Calculations on the Zn<sub>4</sub>Au<sub>5</sub>Ge (101) surface in P4/mmm (t<sub>film</sub> = 6.3 Å) with HSE12s yield an electron work function of 4.56 eV.

With optB88-vdW, we obtain for a neutral Cd vacancy in Ga<sub>2</sub>CdSiO<sub>6</sub> in P-3m1 (40 atoms/cell) a total spin magnetic moment of the cell of 1.996 Bohr magnetons and a largest atomic spin magnetic moment of 0.266 Bohr magnetons.

With HSE06, we obtain for the CoSc<sub>2</sub>As (110) surface in Amm2 (t<sub>film</sub> = 7.8 Å) a calculated E<sub>g</sub> (direct) of 0.303 eV.

With r2SCAN+D3(BJ), we obtain for Sb<sub>4</sub>TeSe<sub>3</sub>Br<sub>4</sub> in P3m1 a ΔE<sub>f</sub> of -0.53 eV per atom.

Calculations on SnHfSc in P4/nmm with r2SCAN+SOC yield a D(E) averaged from about 0.2 eV below to about 0.2 eV above E<sub>F</sub> of 0.567 states/eV per atom.

Calculations on Hf incorporated on the Ti sublattice (next to 3 Al, 12 Mn and 1 Ti) in AlMn<sub>8</sub>Ti<sub>3</sub> in P3m1 (1 in every 9 substituted) with PBEsol yield a D(E) averaged from about 0.4 eV below to about 0.4 eV above E<sub>F</sub> of 1.137 states/eV per atom.

With rev-vdW-DF2, we obtain for an ultrathin sheet of tin ditelluride in R-3m (thickness 1 layer) a D(E) averaged from about 0.2 eV below to about 0.2 eV above E<sub>F</sub> of 0.558 states/eV per atom.

Calculations on FePt2Ni in P4/mmm with N12 yield a D(E) averaged from about 0.4 eV below to about 0.4 eV above E<sub>F</sub> of 1.047 states/eV per atom, a spin polarisation near the Fermi level of -52.20 % and a largest atomic spin magnetic moment of 2.963 Bohr magnetons.

Calculations on La incorporated on the Y sublattice in YMg<sub>2</sub>Ge<sub>2</sub> in I4/mmm (1 in every 5 substituted) with GAM yield a D(E) averaged from about 0.4 eV below to about 0.4 eV above E<sub>F</sub> of 0.424 states/eV per atom.

With r2SCAN+rVV10, we obtain for WMnCu<sub>6</sub>Se<sub>8</sub> in P-4m2 a largest atomic spin magnetic moment of 3.587 Bohr magnetons.

Calculations on Sn incorporated on the Sb sublattice (site 2 of 3) in ordered InAs<sub>0.4</sub>Sb<sub>0.6</sub> in Cm (1 in every 9 substituted) with HSE06 yield a substitution energy E<sub>sub</sub> of 1.18 eV.

Calculations on the ordered AlP<sub>0.6</sub>As<sub>0.4</sub> (100) surface in C2 (t<sub>film</sub> = 13.2 Å) with HSE06 yield an electron affinity χ of 4.56 eV.

Calculations on ZrPt<sub>3</sub>TeSe<sub>7</sub> in P3m1 with rVV10 (remark: doubtful: the average over energy may be far from the value at the Fermi level itself, and can even change the other way) yield a D(E) averaged from about 0.4 eV below to about 0.4 eV above E<sub>F</sub> of 0.323 states/eV per atom.

With optPBE-vdW, we obtain for Sb incorporated on the Sn sublattice in SnMnAg<sub>2</sub>S<sub>4</sub> in I-4 (1 in every 4 substituted) (remark: doubtful: it includes the strain energy of another functional's geometry) a substitution energy E<sub>sub</sub> of 1.16 eV.

Calculations on CsCl-type AlDy with PBEsol+U yield a D(E) averaged from about 0.2 eV below to about 0.2 eV above E<sub>F</sub> of 4.343 states/eV per atom, an average electron speed at the Fermi level of 0.759 10⁵ m/s, a spin polarisation near the Fermi level of -91.82 % and a largest atomic spin magnetic moment of 4.836 Bohr magnetons.

Calculations on a (100) film of Au2InSn (about 8 Å thick ({11-20} on the underlying hexagonal axes), with Sb for the outermost In) with HSE06 yield an electron work function of 4.67 eV.